Computed values

Pd(111) contact to ML Sb2Te3 by r2SCAN+rVV10 with HSE06 band edges (remark: this method failed a lab check: a barrier's change between two contacts, against spectra) → Schottky barrier to the conduction band 0.013 eV, Schottky barrier to the valence band 0.721 eV
cubic SrMg(100)/monoclinic Ba2Bi2O5(011) by r2SCAN+rVV10 with HSE06 band edges (remark: this method failed a lab check: a barrier's change between two metals on one substrate) → Schottky barrier to the conduction band -0.03 eV, Schottky barrier to the valence band 2.76 eV
Hf3Si2–Si(111) interface, with As segregated at the interface by r2SCAN with HSE06 band edges (remark: this method failed its lab check) → Schottky barrier to the conduction band 0.28 eV, Schottky barrier to the valence band 0.84 eV
Fe–Ge(111) interface by r2SCAN with HSE06 band edges → Schottky barrier to the conduction band 0.58 eV, Schottky barrier to the valence band 0.07 eV; vs expt.: Fe on Ge: Schottky barrier for electrons = 0.42 eV (300 K, n-type; average where reported values spread)